* Mg3Ni3Fe2O9 [P31m]: r2SCAN+U bulk modulus K 172 GPa